First-principles data

compound; space group; case; theory; remark; result
HfZrO4; Pc; Sr on Hf's site next to interstitial H, polar orthorhombic phase, Hf and Zr in alternate (001) planes, charge -3; r²SCAN; such values missed their lab check; "initial-state O 1s binding-energy shift from the perfect crystal (one atom 3.3 Å from the defect's centre) -0.74 eV; initial-state O 1s binding-energy shift from the perfect crystal (one atom 3.4 Å from the defect's centre, the 3rd highest in value of 3 sorts there) -0.75 eV; initial-state O 1s binding-energy shift from the perfect crystal (one atom 3.4 Å from the defect's centre, the 2nd highest in value of 3 sorts there) -0.54 eV; initial-state O 1s binding-energy shift from the perfect crystal (one atom 3.4 Å from the defect's centre, the highest in value of 3 sorts there) -0.29 eV; initial-state O 1s binding-energy shift from the perfect crystal (one atom 3.6 Å from the defect's centre) -0.84 eV; initial-state O 1s binding-energy shift from the perfect crystal (one atom 4.3 Å from the defect's centre) -0.65 eV"
monoclinic ZrO2; P21/c; C on O's site next to Ga on Zr's site, charge -3, on the O site with 4 Zr at 2.15 to 2.27 Å; r²SCAN; such values missed their lab check; "initial-state O 1s binding-energy shift from the perfect crystal (one atom 3.1 Å from the defect's centre) -0.47 eV; initial-state O 1s binding-energy shift from the perfect crystal (one atom 3.3 Å from the defect's centre) -0.53 eV; initial-state O 1s binding-energy shift from the perfect crystal (one atom 3.5 Å from the defect's centre, the lower in value of 2 sorts there) -0.62 eV; initial-state O 1s binding-energy shift from the perfect crystal (one atom 3.5 Å from the defect's centre, the higher in value of 2 sorts there) -0.54 eV; initial-state O 1s binding-energy shift from the perfect crystal (one atom 3.7 Å from the defect's centre) -0.52 eV; initial-state O 1s binding-energy shift from the perfect crystal (one atom 5.0 Å from the defect's centre) -0.67 eV"
monoclinic HfO2; P21/c; Ba on Hf's site next to W on Hf's site, charge 0; r²SCAN; such values missed their lab check; "initial-state O 1s binding-energy shift from the perfect crystal (one atom 3.1 Å from the defect's centre) -0.24 eV; initial-state O 1s binding-energy shift from the perfect crystal (one atom 3.3 Å from the defect's centre) 0.59 eV; initial-state O 1s binding-energy shift from the perfect crystal (one atom 3.4 Å from the defect's centre) -0.37 eV; initial-state O 1s binding-energy shift from the perfect crystal (one atom 3.7 Å from the defect's centre, the lower in value of 2 sorts there) 0.26 eV; initial-state O 1s binding-energy shift from the perfect crystal (one atom 3.7 Å from the defect's centre, the higher in value of 2 sorts there) 0.63 eV; initial-state O 1s binding-energy shift from the perfect crystal (one atom 3.8 Å from the defect's centre) -0.45 eV"
beta-gallium sesquioxide; -; (Hf_Ga + Be_Ga) complex, charge state 0, at two Ga sites coordinated by 6 O at 1.94–2.08 Å and 4 O at 1.84–1.87 Å, respectively; r²SCAN; such values missed their lab check; "initial-state O 1s binding-energy shift from the perfect crystal (mean over 2 atoms 3.1 Å from the defect's centre) 0.12 eV; initial-state O 1s binding-energy shift from the perfect crystal (one atom 3.8 Å from the defect's centre) 0.03 eV"